Computed values

With rev-vdW-DF2, we obtain for an ordered monolayer of the alcohol C4H10O (R-OH → RO* + H*, R = butyl, H* on a surface anion) on pristine GaN(10-10) (molecules packed at 2.43 per nm², 2 to a cell) (remark: this kind of calculation missed its lab check; such changes were mostly too negative) a change in work function on coating (the step in the vacuum level, with no band bending) of -0.51 eV.
Calculations on an O vacancy capturing one H in amorphous In-Ta-O (In:Ta = 5:1) with HISS (remark: a learned potential made the glass; not checked against measurements; single trapped electrons weren't searched, and may be lower in hybrids; at some sites another trap is over 1 eV lower) yield a standard deviation over sites of the transition level (+1/-1) of 0.16 eV and a standard deviation over sites of the transition level (+1/-1, after any downhill hop at each charge) of 0.26 eV.